| Formula | Space group | Functional | Remark | Harmonic mean of the directional hole effective masses [m_0] |
|---|---|---|---|---|
| trigonal MoSeS | P-3m1 | GFN1-xTB (tight binding) | doubtful: it relaxed to a cell whose proportions differ from the given one's by over 8% | 1.339 |